crystal, symmetry, case, functional, remark, magnetization M [μ_B/atom], experiment
CsCrAs2O7, P-1, -, r2SCAN, -, 0.27, -
CoMnO3, R-3, +0.8% biaxial strain in the (0001) plane, LDA, not the ground state, 1.20, "unstrained CoMnO3 (ilmenite, R-3): saturation moment per atom = 0.144 μB (extrapolated to 0 K and infinite field)"
Fe₃Pt, P4/mmm, on the lattice of MnFe3, PBE, -, 2.10, "unstrained Fe3Pt (Cu3Au type, Pm-3m): saturation moment per atom = 2.24 μB (0 K, ordered state)"
RuCo₂O₄, Imma, -1% uniaxial strain along [010], PBE, -, 0.38, -
rhombohedral FeBiO₃, -, +2% uniaxial strain along [0001], PBE+U, -, 0.00, "FeBiO3 (perovskite): saturation moment per atom = 0.01 μB (in a saturating field, 5 K, weak ferromagnetism of canted antiferromagnet, epitaxial film, SQUID magnetometry)"
Ba2FeVO6, Pmm2, -, r2SCAN, -, 0.46, -
Cu₄PtPdCo₂, P4mm, -, revTPSS, -, 0.49, -
MoTi₃CrN₅, I4mm, on the lattice of CrTi3ZrN5, AM05, -, 0.22, -
CoI₂, -, "free-standing 2D crystal, on the lattice of FeI2", PBEsol, -, 0.33, -
MoIrO₄, Cmmm, at 5 GPa, LDA, not the ground state, 0.00, -
Fe₄CrB₂Si, I4/mcm, at 10 GPa, r2SCAN, -, 1.03, -
Fe₂BiInO₆, R3, -, PBE, -, 0.00, -
NiRh, R3̄m, -, PBEsol, -, 0.49, -
MnRb₃F₆, I4/mmm, -, RPBE, -, 0.40, -
CoMnSi, Pnma, -, rSCAN, -, 1.23, -
Co3Ni4Cu, P2/m, -, WC, -, 0.93, -
InCoNa₂F₇, Ima2, -, r2SCAN, -, 0.27, -
LuGdO₃, P3m1, on the lattice of LaLuO3, r2SCAN, -, 1.40, -
VNF, Cmmm, -, PBEsol, not the ground state, 0.33, -
PtFe₆Mn, Cmmm, -, PBE, -, 2.17, -
CuNi, Pm3̄m, -, PBE, -, 0.09, -
FeMnTe₂, P3̄m1, +1% uniaxial strain along [0001], PBE, -, 1.25, -
NbCr₂TiO₈, Cmmm, on the lattice of TiRu2NbO8, optB88-vdW, -, 0.42, -
CoB2GeO6, R-3, -, PBE+U, -, 0.30, -
Na2NiO2, I4/mmm, -, PBE, -, 0.40, -
MnFe2, C2/m, +2.4% uniaxial strain along [001], PBE, -, 0.00, -
LaMn2Co3, P6/mmm, -, WC, -, 1.10, -
Pd₅CoFe₂, P4/mmm, +0.75% biaxial strain in the (100) plane, BLYP, -, 1.20, -
cementite (Fe3C), Pnma, -, rSCAN, -, 1.73, "saturation moment per atom = 1.2 μB (cementite, 291 K, average per Fe atom at 18 C)"
AlMnLiF₆, P321, -, r2SCAN, -, 0.56, -
VSn₂S₄Se₂, -, free-standing 2D crystal, HSE06, -, 0.11, -
Ni₄Co₂FeMn, Pmm2, +4.5% shear strain between [010] and [001], PBEsol, -, 1.37, -